Formula & Symmetry & System & Method & Remark & Surface energy [J/m²] & experiment \\
\hline
w-BN & P6$_3$mc & (11-20) surface, 11.5 Å film & PET-OMat-S (machine-learned potential) & - & 2.26 & - \\
ordered Al$_{0.5}$Ga$_{0.5}$N & P3m1 & (11-20) surface, 6.3 Å film & PET-OMat-S (machine-learned potential) & - & 1.93 & - \\
ordered Cd$_{0.5}$Zn$_{0.5}$Se & R3m & (11-20) surface, 8.3 Å film & PBEsol & - & 0.32 & - \\
TlBiTe$_2$ & R-3m & (11-20) surface, 11.2 Å film & PBEsol & - & 0.43 & - \\
Fe$_2$CoNi & P4/mmm & (110) surface, 4.1 Å film & PBE & - & 1.89 & - \\
ordered NiGe$_{0.5}$Si$_{0.5}$ & Pmc2$_1$ & (010) surface, 11.2 Å film & PBEsol & - & 2.23 & - \\
ScInAl2N4 & P3m1 & (11-20) surface, 8.3 Å film & PET-MAD-S 1.6 (machine-learned potential) & - & 1.56 & - \\
Ru$_2$GaP & P2$_1$ & (100) surface, 14.3 Å film & PBEsol & doubtful: it includes the strain energy of another functional's geometry & 2.26 & - \\
Cd$_2$HgSTe$_2$ & Imm2 & (010) surface, 6.7 Å film & r2SCAN & - & 0.26 & - \\
monoclinic AlNbO4 & C2/m & (100) surface, 5.8 Å film & PBE & - & 0.55 & - \\
wurtzite ZnTe & P63mc & (11-20) surface, 10.7 Å film & PET-OMat-S+D3(BJ) (machine-learned potential) & - & 0.42 & ZnTe (F-43m): surface energy = 0.56 J/m² ((110) face, fracture energy, fracture experiments) \\
PtSeTe & P3m1 & (11-20) surface, 9.8 Å film & LDA & doubtful: it includes the strain energy of another functional's geometry & 1.05 & - \\
D023-ZrGa$_3$ & I4/mmm & (100) surface, 10.0 Å film & WC & doubtful: it includes the strain energy of another functional's geometry & 1.52 & - \\
TiNbB$_2$ & Pmn2$_1$ & (100) surface, 9.3 Å film & PW91 & doubtful: it includes the strain energy of another functional's geometry & 3.29 & - \\
LaY & R-3m & (10-10) surface, 4.2 Å film & PBE & - & 0.97 & - \\
alpha-quartz GeO2 & P3221 & (0001) surface, 9.5 Å film & MACE-MPA-0 (machine-learned potential) & - & 0.49 & - \\
CuPt-ordered InAlP2 & R3m & (11-20) surface, 6.1 Å film & PET-OMat-S (machine-learned potential) & - & 0.72 & - \\
NiAs-type SnCu & P6$_3$/mmc & (10-10) surface, 10.7 Å film & PBEsol & - & 0.97 & - \\
ε-Ti$_2$N & P4$_2$/mnm & (100) surface, 12.4 Å film & WC & doubtful: it includes the strain energy of another functional's geometry & 3.10 & - \\
TiVSi$_4$ & P2/c & (010) surface, 16.9 Å film & PBE & - & 1.87 & - \\
MgCdZn$_2$O$_4$ & Cm & (010) surface, 8.4 Å film & MACE-MPA-0 (machine-learned potential) & - & 0.87 & - \\
ordered Ga$_{0.8}$Al$_{0.2}$As & I-4 & (100) surface, 18.0 Å film & PET-OMat-S+D3(BJ) (machine-learned potential) & - & 1.08 & - \\
Sc$_3$InAlN$_5$ & I4mm & (110) surface, 4.5 Å film & PBEsol & - & 1.12 & - \\
NiPt & P-6m2 & (11-20) surface, 9.4 Å film & MEAM (force field) & - & 2.03 & - \\
wurtzite AlAs & - & (11-20) surface, 12.0 Å film & PBE & doubtful: it includes the strain energy of another functional's geometry & 0.64 & - \\
α-cadmium(II) sulfate & - & (100) surface, d_slab = 13.2 Å & PBE & - & 0.32 & - \\
Ni & - & (111) surface, 4.1 Å film & EAM (force field) & - & 1.44 & Ni (Fm-3m): mean surface energy = 1.86 J/m² (in ultra high vacuum or helium) \\
LaAgF4 & R-3m & (11-20) surface, 6.2 Å film & SevenNet-l3i5 (machine-learned potential) & - & 0.42 & - \\
ordered FeSe$_{0.5}$Te$_{0.5}$ & P-6m2 & (11-20) surface, 8.0 Å film & SevenNet-l3i5 (machine-learned potential) & - & 0.69 & - \\
Ga5As3Sb2 & C2 & (100) surface, 18.8 Å film & PET-OMAD-S+D3(BJ) (machine-learned potential) & - & 1.10 & - \\
FeCoNi & Imm2 & (010) surface, 5.2 Å film & LDA & - & 3.09 & - \\
Ga$_2$CO & P3m1 & (11-20) surface, 5.0 Å film & PBE+D3 & doubtful: it includes the strain energy of another functional's geometry & 1.60 & - \\